Q: What does r2SCAN shifted to the HSE06 gap give for KPr(SO4)2 in P-1?
A: The refractive index at long wavelengths is 1.67, the electronic permittivity is 2.77, the refractive index at 589 nm is 1.68, the birefringence at long wavelengths is 0.034, the birefringence at 589 nm is 0.036 and the Abbe number is 71.